Computed values

- monoclinic ZrO2 (space group P2_1/c), Nb–Si complex (Nb_{Zr}–Si_{Zr}), charge +1, C1 symmetry: PBEsol at r2SCAN's lattice average Si–O bond length over 3 bonds to the defect Si 1.674 angstrom